crystal & space group & case & observed & theory & result \\
\hline
CoU & I213, No. 199 & non-spin-polarized & CoU (body-centered cubic, I213): density = 15.37 g/cm³ & r2SCAN & density ρ 16.09 g/cm3; E_coh 5.22 eV/atom; electronic DOS g(E_F) 0.834 per eV per atom \\
AgBa6O2 & C2/c, No. 15 & (110) surface plane & - & r2SCAN & E_vac − E_F 2.2 eV \\